* SiO<sub>2</sub> on strained Si<sub>0.75</sub>Ge<sub>0.25</sub>(110), lattice-matched in-plane to Si, Si dangling bond (backed by three Si, a centre of the Pb family) near the interface, 0.7 Å into the Si0.75Ge0.25 from interface 2, total charge +1, reaction: Si-H + H on an anion → bare Si + H2: HISS (remark: one path at one site in one model; the H2 is bound to the site; an end point may not be fully relaxed; the same calculation in HSE06 missed its lab check) forward activation energy 0.63 eV, E<sub>TS</sub> − E<sub>FS</sub> 0.15 eV, reaction energy 0.47 eV
* TaC in Fm-3m, Zn on C's site, rich limits set by the pure elements or spontaneous vacancies, ignoring other compounds: PBEsol on r2SCAN geometries (remark: not checked against measurements) heat of solution of bulk zinc at the Ta-rich limit 3.58 eV, heat of solution of bulk zinc at the C-rich limit 4.01 eV
* a-InGaZnO (In:Ga:Zn = 2:1:1), Zn atom (bonded to 5 O; 3.45 Å from the defect) at interstitial H (charge -1; as H on metal; nearest metals Zn at 1.6 Å, Ga at 1.8 Å, In at 3.0 Å, In at 3.2 Å and Zn at 3.3 Å): r2SCAN (remark: such values missed their lab check; a learned potential made the glass; usually not the lowest form at this charge) ⁶⁷Zn quadrupole coupling constant (C_Q) -23.6 MHz, asymmetry η<sub>Q</sub> of the quadrupole coupling tensor 0.35
* subsurface interstitial O under the Al-terminated γ-TiAl(110) surface, indices of the four-atom cell, 1.5 O atoms/nm², most stable site 2.15 to 5 Å deep: rev-vdW-DF2 lowest of the three vibrational frequencies of O (host atoms fixed) 381 1/cm, middle of the three vibrational frequencies of O (host atoms fixed) 468 1/cm, O local vibrational mode (LVM) frequency, highest of three, host frozen 473 1/cm
* am-InGaZnO<sub>4</sub>, O atom (bonded to 1 Ga and 3 Zn at 1.93 to 2.13 Å), defect-free, quenched sample 4: r2SCAN with semicore states (remark: such values missed their lab check; a learned potential made the glass) NQCC C_Q for ¹⁷O -1.61 MHz
* isolated He⁰–Li⁰ atom pair, lowest electronic state found: scalar-relativistic r2SCAN HOMO energy at 0.05 Å -4.90 eV, HOMO energy at 0.07 Å -5.15 eV, HOMO energy at 0.1 Å -5.66 eV, HOMO energy at 0.125 Å -6.20 eV, HOMO energy at 0.15 Å -6.84 eV, HOMO energy at 0.2 Å -6.34 eV
* orthorhombic Al<sub>6</sub>Re in No. 63, (001) top surface, current in that plane and perpendicular to [110], single crystal with fully diffuse surfaces: r2SCAN + a Boltzmann size-effect model (remark: not checked against measurements; its bulk resistivity comes from a calculation that missed its lab check) resistivity at 295 K for a film thickness of 5 nm 109 μΩ cm, resistivity at 295 K for a film thickness of 10 nm 82.6 μΩ cm, resistivity at 295 K for a film thickness of 20 nm 69.9 μΩ cm
* electron-impact dissociative attachment of MoHCl<sub>3</sub> gas forming MoHCl<sub>2</sub> and Cl⁻: PBE0-D3(BJ)//ωB97X-D3(BJ) (remark: not checked against measurements) thermochemical threshold E<sub>th</sub>(0 K) 0.36 eV
* amorphous In-Ga-Zn oxide (In:Ga:Zn = 4:2:3), In atom (bonded to 6 O; 2.69 Å from the defect) at an O vacancy holding two H (charge +2; as one H on metal and a hydroxyl; the missing O was bonded to 3 In; nearest metals In at 2.1 Å, In at 2.5 Å, Zn at 2.8 Å, In at 2.9 Å and Zn at 3.4 Å): LAK on r2SCAN geometries (remark: such values missed their lab check, which had only other elements; a learned potential made the glass) ¹¹⁵In quadrupolar coupling constant C_Q 214 MHz
* a-Ga-Zn-O (cation ratio Ga:Zn = 1:1), Zn atom (neighbours O at 1.88, 2.03, 2.03 and 2.06 Å; H at 2.00 Å; nearest metal Ga at 2.78 Å; 2.0 Å from the defect) at interstitial H (charge 0; as H on metal; nearest metals Zn at 1.7 Å, Zn at 2.0 Å, Ga at 3.0 Å, Ga at 3.1 Å and Ga at 3.1 Å): r2SCAN (remark: a learned potential made the glass; this form is never the stable one in HSE06) s-orbital spin population in the atom's PAW sphere -0.008 electrons, p spin population ρ<sub>p</sub> inside the atom's PAW sphere -0.003 electrons, d-projected spin population within the atomic PAW sphere 0.050 electrons
* amorphous Si<sub>3</sub>N<sub>4</sub> functionalized with fluorine at 4.3 atoms/nm² and NH at 4.3 groups/nm², MoCl5 adsorbed, 1.16 nm² cell, gas at 10 Pa: transition-state theory on HSE06-D3(BJ)//r2SCAN+rVV10 (remark: not checked against measurements; one patch of a glass that a learned potential made; the slab has a lower form) log10 θ<sub>mol</sub>,eq (fractional, non-reactive) at 250 °C -3.4
* monolayer Bi<sub>2</sub>Se<sub>3</sub> supported on a monolayer of polar α-phase In<sub>2</sub>Se<sub>3</sub>, 1×1 on 1×1 cells, the polar layer strained to fit, the polar layer's dipole away from Bi2Se3, which lies on its sixfold side: optB86b-vdW (remark: not checked against measurements) valence band offset (Bi<sub>2</sub>Se<sub>3</sub> VBM minus polar-layer VBM) 0.441 eV, valence band maximum of Bi<sub>2</sub>Se<sub>3</sub> relative to the vacuum level below the polar layer -5.000 eV, CB offset of Bi<sub>2</sub>Se<sub>3</sub> measured from the polar layer's CB edge 0.397 eV, Bi<sub>2</sub>Se<sub>3</sub> CB edge vs. vacuum below the polar layer -4.169 eV
* gas-phase ion-pair formation e⁻ + MeOH → CH3⁺ + OH⁻ + e⁻, parent molecule: methanol: PBE0-D3(BJ)//ωB97X-D3(BJ) (remark: not checked against measurements) thermochemical threshold E<sub>th</sub>(0 K) 12.22 eV
* HfO<sub>2</sub>/SiO<sub>2</sub> on a (001)-oriented silicon substrate, Si atom (bonded to 1 O at 1.64 Å and 3 Si at 2.43 to 2.56 Å; 1.5 Å from the defect's centre; 0.1 Å into the Si from the Si/SiO2 interface at the channel's lower face) at an O vacancy (charge 0; 1.3 Å into the amorphous SiO2 from the Si/SiO2 interface at the channel's lower face) in a stack: PBEsol ΔSCF on HSE06 geometries (remark: atoms' shifts narrowly missed their lab check; one small model of the interface; the frozen core made Si's shifts 12% too large in test molecules) ΔE<sub>B</sub>(Si 2p) relative to the same atom in the defect-free system -0.54 eV, ΔE<sub>B</sub>^initial(Si 2p) vs. the same atom without the defect -0.14 eV, core-hole screening contribution to the Si 2p shift with respect to the same atom in the absence of the defect -0.40 eV
* Si–Ge oxidation by HO<sub>2</sub>⁻(aq) in SiGe modeled as the SiH<sub>2</sub>(GeH<sub>3</sub>)-GeH<sub>3</sub> cluster, 3 further explicit waters, etchant at 1 mol/L, multistep oxidation: B3LYP-D4/C-PCM (remark: this method missed its lab check; ωB97M-V's barriers for Ge and SiGe are far above those from measured etch rates) free energy difference at 25 °C between the two points that fix the ωB97M-V barrier (upper minus lower) 57.8 kJ mol⁻¹
* vapor-phase ligand metathesis of ZnCl<sub>2</sub> with BH<sub>3</sub> giving ZnHCl and BH<sub>2</sub>Cl: ωB97X-D3(BJ) Zn–H internuclear separation for the new bond in the first-listed product 1.52 Å, Mayer bond order (MBO) of the newly formed Zn–H bond in the first product 0.96, q<sub>Hirshfeld</sub>(Zn) in product 1 0.45 e
* monoclinic gallium(III) oxide, Ga-site Pt, on the Ga site with 6 O neighbours at a mean 2.00 Å, net spin 0 μB at charge +1 and 1 μB at charge 0: r2SCAN (remark: from an extrapolated curve; such values missed their lab check) Franck–Condon shift d<sub>FC</sub> in charge state 0, from the geometry of charge state +1 1.33 eV, S (q = 0, from the q = +1 geometry) 30
* surface reaction MoO<sub>2</sub>Cl<sub>2</sub>* + H* → MoO<sub>2</sub>Cl* + HCl* on the Si-terminated Mo<sub>3</sub>Si(110) surface: rev-vdW-DF2 (remark: this method missed its lab check) E<sub>act</sub> vs. separately adsorbed reactants 1.17 eV
* amorphous hydrogenated silicon nitride (SiN:H) with 20 atomic percent hydrogen (simulation cell Si<sub>44</sub>N<sub>62</sub>H<sub>26</sub>), reaction Si-H + NH3 → Si-NH2 + H2 of one molecule with one Si-H bond, at one 1.46 Å bond picked as typical, with the attacked Si bonded to 1 H and 3 N, and the leaving H to 1 Si: PBE0-D3(BJ) on r2SCAN+rVV10 geometries (remark: the glass is a bond-switching model) calculated E<sub>g</sub>(Γ) before the molecule arrives 5.20 eV, calculated zone-centre energy gap of the cell before the neighbouring molecule reacts 5.20 eV, calculated transition-state band gap at Γ 5.16 eV, calculated Γ-point band gap of the product supercell 5.18 eV
* CoO(acac)(ads) on Co(0001), acac: acetylacetonate: RPBE//rev-vdW-DF2 (remark: the same calculation in rev-vdW-DF2 missed its lab check) formation energy referenced to solid Co and gas-phase CH<sub>4</sub>, H<sub>2</sub>O and H<sub>2</sub> 6.75 eV
* loss of one H atom from adsorbed CHNH to the Ni(111) surface, leaving CNH* and H*: rev-vdW-DF2 (remark: this method missed its lab check) reaction barrier measured from the adsorbed reactant 0.81 eV
* Ta at the Σ11 (113)[1-10] symmetric tilt grain boundary in bcc Mo, most stable site, one solute atom per 0.99 nm²: r2SCAN distance from the Ta solute to the nearest Mo atom 2.71 Å, Bader charge of the Ta solute 0.84 e, Voronoi polyhedral volume of the Ta solute atom 20.1 Å3
* Ru(0001) with no preadsorbed species, band of the antisymmetric N-C stretch of CH3 bonded to N (mixed with the skeletal bend at Hf bonded to three N and three Ru; one mode per cell) at the reacting site after the step Hf(NMe2)4 → Hf(NMe2)3* + NMe2*, 1.0 nm² cell: PBEsol (remark: the product may have lower forms) ⟨d⟩ of the stretching bonds 1.443 Å
* Co(CO)(NO)* on Al/Co-terminated CoAl(110): rev-vdW-DF2 shortest Co(adsorbate)–Co(surface) bond length 2.30 Å, smallest bond length between Co of the adsorbate and Al of the surface 2.68 Å, smallest bond length between C of the adsorbate and Co of the surface 1.82 Å, smallest bond length between C of the adsorbate and Al of the surface 2.47 Å, smallest bond length between N of the adsorbate and Co of the surface 1.77 Å, Co-O bond length of the adsorbed species 1.95 Å